Computed values

compound; space group; method; result
Ca2Ga2Si; C2/m; r²SCAN; "Ga 4s PDOS per atom integrated over occupied states 1.3; occupied Ga 4s band center relative to the Fermi level -6.67 eV; Ga 4p PDOS per atom integrated over occupied states 2.8; occupied Ga 4p band center relative to the Fermi level -2.55 eV; Si 3p PDOS per atom integrated over occupied states 3.4; occupied Si 3p band center relative to the Fermi level -3.08 eV"
Sc3IrAg; No. 63; r²SCAN; "Sc 3d PDOS per atom integrated over occupied states 1.9; occupied Sc 3d band center relative to the Fermi level -1.81 eV; Ir 5d PDOS per atom integrated over occupied states 8.2; occupied Ir 5d band center relative to the Fermi level -2.78 eV; Ag 4d PDOS per atom integrated over occupied states 9.7; occupied Ag 4d band center relative to the Fermi level -5.71 eV"
BiMg2MnO6; No. 63; r2SCAN+U; "Bi 6s PDOS per atom integrated over occupied states 1.7; occupied Bi 6s band center relative to the valence band maximum -8.89 eV; Bi 6p PDOS per atom integrated over occupied states 1.4; occupied Bi 6p band center relative to the valence band maximum -3.79 eV; Mn 3d PDOS per atom integrated over occupied states 4.8; occupied Mn 3d band center relative to the valence band maximum -4.55 eV"
Ba7Ga4Ge9; No. 42; r²SCAN; "Ba 5p PDOS per atom integrated over occupied states 6.0; occupied Ba 5p band center relative to the Fermi level -13.91 eV; Ga 4s PDOS per atom integrated over occupied states 1.2; occupied Ga 4s band center relative to the Fermi level -6.83 eV; Ga 4p PDOS per atom integrated over occupied states 2.4; occupied Ga 4p band center relative to the Fermi level -3.62 eV"
La2YPd9; No. 123; r²SCAN; "Pd 4d PDOS per atom integrated over occupied states 9.3; occupied Pd 4d band center relative to the Fermi level -2.66 eV"
Sc7NCl12; R-3; r²SCAN; "Sc 3d PDOS per atom integrated over occupied states 1.7; occupied Sc 3d band center relative to the Fermi level -3.09 eV; N 2p PDOS per atom integrated over occupied states 4.2; occupied N 2p band center relative to the Fermi level -4.67 eV; Cl 3p PDOS per atom integrated over occupied states 5.4; occupied Cl 3p band center relative to the Fermi level -5.81 eV"
Ti2VSb; No. 40; r²SCAN; "Sb 5p PDOS per atom integrated over occupied states 3.8; occupied Sb 5p band center relative to the Fermi level -4.23 eV"
TiMn6Sn6; No. 191; r²SCAN; "Ti 3d PDOS per atom integrated over occupied states 3.0; occupied Ti 3d band center relative to the Fermi level -1.15 eV; Mn 3d PDOS per atom integrated over occupied states 5.7; occupied Mn 3d band center relative to the Fermi level -2.69 eV; Sn 5s PDOS per atom integrated over occupied states 1.5; occupied Sn 5s band center relative to the Fermi level -7.75 eV"
NpIr2Si2; No. 129; r²SCAN; "Np 6d PDOS per atom integrated over occupied states 2.5; occupied Np 6d band center relative to the Fermi level -3.41 eV; Np 5f PDOS per atom integrated over occupied states 4.1; occupied Np 5f band center relative to the Fermi level -0.85 eV; Ir 5d PDOS per atom integrated over occupied states 8.0; occupied Ir 5d band center relative to the Fermi level -3.55 eV"
Tl2Cr2SnSe6; No. 12; r2SCAN+rVV10; "Tl 6s PDOS per atom integrated over occupied states 1.9; occupied Tl 6s band center relative to the valence band maximum -5.11 eV; Tl 6p PDOS per atom integrated over occupied states 1.0; Cr 3d PDOS per atom integrated over occupied states 4.7; occupied Cr 3d band center relative to the valence band maximum -2.33 eV; Sn 5s PDOS per atom integrated over occupied states 1.3"
Mo2Fe; No. 140; r²SCAN; "Mo 4d PDOS per atom integrated over occupied states 5.2; occupied Mo 4d band center relative to the Fermi level -2.46 eV; Fe 3d PDOS per atom integrated over occupied states 6.8; occupied Fe 3d band center relative to the Fermi level -2.34 eV"
Sc9HfAl2; P4/mmm; r²SCAN; "Sc 3d PDOS per atom integrated over occupied states 1.9; occupied Sc 3d band center relative to the Fermi level -0.99 eV; Hf 5d PDOS per atom integrated over occupied states 3.2; occupied Hf 5d band center relative to the Fermi level -0.90 eV; Al 3p PDOS per atom integrated over occupied states 2.8; occupied Al 3p band center relative to the Fermi level -1.80 eV"
Rb3CeF6; No. 14; r2SCAN+U; "F 2p PDOS per atom integrated over occupied states 5.7; occupied F 2p band center relative to the valence band maximum -5.27 eV"
Ca3Rh4In4; I-43m; r²SCAN; "Rh 4d PDOS per atom integrated over occupied states 8.5; occupied Rh 4d band center relative to the Fermi level -2.25 eV; In 5s PDOS per atom integrated over occupied states 1.4; occupied In 5s band center relative to the Fermi level -5.71 eV; In 5p PDOS per atom integrated over occupied states 2.4; occupied In 5p band center relative to the Fermi level -2.29 eV"
Sr2Au8Bi; C2/m; r²SCAN; "Au 5d PDOS per atom integrated over occupied states 9.8; occupied Au 5d band center relative to the Fermi level -4.25 eV; Bi 6s PDOS per atom integrated over occupied states 1.9; occupied Bi 6s band center relative to the Fermi level -10.97 eV; Bi 6p PDOS per atom integrated over occupied states 3.4; occupied Bi 6p band center relative to the Fermi level -3.52 eV"
Cs2VPoSe2; No. 12; r2SCAN+rVV10; "Se 4p PDOS per atom integrated over occupied states 4.8; occupied Se 4p band center relative to the valence band maximum -2.46 eV"
Rb4AuOBr; No. 107; r2SCAN+rVV10; "Br 4p PDOS per atom integrated over occupied states 5.7; occupied Br 4p band center relative to the valence band maximum -4.07 eV"
LaYNi2; No. 38; r²SCAN; "La 5d PDOS per atom integrated over occupied states 2.5; occupied La 5d band center relative to the Fermi level -2.07 eV; La 4f PDOS per atom integrated over occupied states 0.2; occupied La 4f band center relative to the Fermi level -1.52 eV; Y 4d PDOS per atom integrated over occupied states 2.0; occupied Y 4d band center relative to the Fermi level -1.92 eV"
Li2UZrO6; R3; r²SCAN; "O 2p PDOS per atom integrated over occupied states 4.8; occupied O 2p band center relative to the valence band maximum -1.91 eV"
LaNi3Pd2; P6/mmm; r²SCAN; "Pd 4d PDOS per atom integrated over occupied states 9.3; occupied Pd 4d band center relative to the Fermi level -3.32 eV"
Sc4RhGa3; No. 123; r²SCAN; "Ga 4p PDOS per atom integrated over occupied states 2.4; occupied Ga 4p band center relative to the Fermi level -2.65 eV"
Ba2IrGa; No. 160; r2SCAN+rVV10; "Ga 4p PDOS per atom integrated over occupied states 2.5; occupied Ga 4p band center relative to the Fermi level -2.66 eV"
Ba2YNpO6; C2/m; r2SCAN+U; "Ba 5p PDOS per atom integrated over occupied states 5.9; occupied Ba 5p band center relative to the valence band maximum -12.11 eV; Y 4d PDOS per atom integrated over occupied states 1.2; occupied Y 4d band center relative to the valence band maximum -3.49 eV; Np 6d PDOS per atom integrated over occupied states 1.6; occupied Np 6d band center relative to the valence band maximum -3.89 eV"
Ca2RhAg; No. 225; r²SCAN; "Rh 4d PDOS per atom integrated over occupied states 9.0; occupied Rh 4d band center relative to the Fermi level -1.46 eV; Ag 4d PDOS per atom integrated over occupied states 9.9; occupied Ag 4d band center relative to the Fermi level -5.08 eV"